DFT results

crystal	symmetry	system	method	remark	result
scandium aluminum indium nitride (ScAl<sub>2</sub>InN<sub>4</sub>)	Cmmm	-	optB88-vdW	doubtful	effective mass of electrons 0.33 mₑ
PtFe intermetallic	C2/m	neutral Pt vacancy (V<sub>Pt</sub>), 32-site supercell, μ_Fe at the Fe-rich limit	PET-OMat-S (machine-learned potential)	-	formation enthalpy 1.75 eV
nickel diarsenide	-	(111) film, thickness ~10 Å, P replacing the outermost As atoms	WC	-	electronic density of states near the Fermi level (within about 0.2 eV) 0.382 states/eV per atom
Ti2GeSi3	C2	(100) surface, 8.4 Å film	r2SCAN meta-GGA	-	electronic density of states near the Fermi level (within about 0.2 eV) 0.415 states/eV per atom
ZnGeCl<sub>6</sub>	-	neutral Ge on the Zn site (Ge<sub>Zn</sub>) in a sheet, 32 atoms per supercell, pure elements as reference	GGA-PBE	-	formation enthalpy 1.12 eV
Cr3Si-type V<sub>3</sub>Ge	-	Si-for-Ge substitution (Si<sub>Ge</sub>), site fraction 1/8	GGA-PBEsol	-	electronic density of states near the Fermi level (within about 0.4 eV) 1.264 states/eV per atom
indium gallium sulfide (InGaS<sub>2</sub>)	P6<sub>3</sub>mc	sheet, N = 2 layers	PET-MAD-S 1.6+D3(BJ) (machine-learned potential)	-	cleaving energy 0.32 J/m2
roquesite (copper indium disulfide)	-	(110) face, film thickness 7.9 Å	r2SCAN+D3(BJ)	doubtful: it includes the strain energy of another functional's geometry	specific surface energy 0.66 J/m2
Al5PAs4	R3m	(11-20) surface, 8.0 Å film	HSE03	-	calculated minimum direct band gap 1.970 eV
LiRuN	P63mc	under +1.6% of biaxial strain in the (0001) plane (on the ordered crystal's own axes)	PBE0@PBE	doubtful: the step to a band edge, which was taken from another method's bands, may not hold here	calculated widest gap in the density of states around E<sub>F</sub> 1.443 eV; calculated E<sub>gap</sub> (HOMO-LUMO) 1.443 eV
lanthanum zirconium oxide (La<sub>4</sub>Zr<sub>3</sub>O<sub>12</sub>)	R-3	-	r2SCAN meta-GGA	doubtful: it includes the strain energy of another functional's geometry	heat of formation -3.81 eV atom⁻¹
cobalt nickel iron nitride (CoNiFe<sub>14</sub>N<sub>4</sub>)	I4/mmm	-	r2SCAN meta-GGA	-	net magnetic moment μ 2.02 Bohr magnetons per atom
scandium gallium aluminum nitride (ScGa<sub>4</sub>Al<sub>3</sub>N<sub>8</sub>)	Pm	neutral Al vacancy (V<sub>Al</sub>) (site 3 of 3), 32 atoms per supercell, pure elements as reference	r2SCAN meta-GGA	-	formation enthalpy 8.80 eV
cadmium zinc oxide (Cd<sub>2</sub>Zn<sub>5</sub>O<sub>7</sub>)	R3m	N-for-O substitution (N<sub>O</sub>) (site 5 of 7), 4.76% N substitution	r2SCAN meta-GGA	-	calculated E<sub>gap</sub> (HOMO-LUMO) 0.000 eV
BiSbSeTe2	-	neutral Se vacancy (next to 1 Bi and 2 Sb) in a sheet, 20-atom cell	HSE06@PBE	doubtful	conduction band minimum below the vacuum level 4.46 eV
Fe<sub>4</sub>Co<sub>2</sub>NiPd intermetallic	Pmma	-	MS2	-	net magnetic moment μ 1.93 Bohr magnetons per atom